First-principles data

[r²SCAN with HSE06 band edges] LuW on amorphous ZrO2 (remark: a learned potential made the glass; doubtful): hole barrier height = 4.37 eV
[r²SCAN+rVV10] P63/mcm Hf5Ge3(10-10) on Pbam Ca2SnO4(010): shortest distance across the interface = 1.98 Å, interfacial dipole shift = 0.0387 eV
[r²SCAN+rVV10] I4/mcm TlInSe2(211) on C2/m Ga2O3(100): work of separation W_sep = 0.470 J/m², shortest distance across the interface = 2.28 Å, interfacial dipole shift = 0.262 eV
[r²SCAN+rVV10] hexagonal molybdenum disulfide (0001) covered by thallium fluoroberyllate (001): work of separation W_sep = 0.263 J/m², shortest distance across the interface = 3.27 Å, interfacial dipole shift = -0.0358 eV
[r²SCAN+rVV10] CaMg2Sb2(0001) covered by tungsten mononitride (0001), fit 2 (remark: this method failed a lab check: work of separation): work of separation W_sep = 2.28 J/m²
[r2SCAN] Cd2Sn2As3N(10-1) slab (C2): surface formation energy = 0.64 J/m²
[r²SCAN+rVV10 with HSE06 band edges] rhombohedral alumina(01-12) covered by rhombohedral gallium oxide (10-11), fit 3: VBM of Ga2O3 relative to Al2O3 = -0.260 eV, CBM of Ga2O3 relative to Al2O3 = -3.82 eV; vs experiment: the interface of Al2O3 with Ga2O3: conduction band offset 2.23 eV (Al2O3's edge is the higher, single crystal, Al2O3 by ALD, XPS Kraut method); the interface of Ga2O3 with Al2O3: valence band offset 0.86 eV (Al2O3's edge is the higher, film, sputtered Al2O3, type II, XPS)
[r²SCAN+rVV10] cubic boron nitride (110) covered by hexagonal zinc sulfide (10-10) [4H polytype]: work of separation W_sep = 0.461 J/m², shortest distance across the interface = 2.06 Å, interfacial dipole shift = 0.135 eV
[r²SCAN+rVV10 with HSE06 band edges] film of iron(110) on sodium oxide (110): electron barrier height = 0.568 eV
[r2SCAN] nickel antimonide/amorphous zirconia gate stack (remark: a learned potential made the glass; this method failed a lab check: effective work function on HfO₂): effective workfunction Φ_eff = 4.71 eV
[r²SCAN+U] La2ZnNiO6 (R-3): total magnetic moment per atom = 0.00 μB/atom
[r²SCAN+rVV10 with HSE06 band edges] ScAl3N4(010) [wurtzite (11-20)] covered by ruthenium diphosphide (010): VBM of RuP2 relative to ScAl3N4 = 1.90 eV, CBM of RuP2 relative to ScAl3N4 = -2.09 eV
[r²SCAN+rVV10 with HSE06 band edges] film of rhodium(111) on anatase-structured titanium dioxide (101): electron barrier height = 0.424 eV; vs experiment: Rh on TiO2 (rutile): Schottky barrier for electrons 0 eV (n-type, in hydrogen atmosphere)
[r²SCAN+rVV10] monolayer α-In2Se3 (tetrahedral indium down)/bismuth(0001): ideal work of separation (unrelaxed) = 0.247 J/m², interlayer distance = 3.37 Å, WF of the contact = 4.17 eV, vacuum level shift on adding the 2D layer = 1.52 eV
[r²SCAN+rVV10 with HSE06 band edges] iron platinum (100) on strontium metatantalate (100) (remark: this method failed a lab check: a barrier's change between two metals on one substrate): electron barrier height = 0.321 eV, hole barrier height = 4.48 eV
[r²SCAN+rVV10] cubic boron nitride (110) covered by calcium magnesium nitride (0001): work of separation W_sep = 0.843 J/m², shortest distance across the interface = 1.45 Å, interfacial dipole shift = -1.61 eV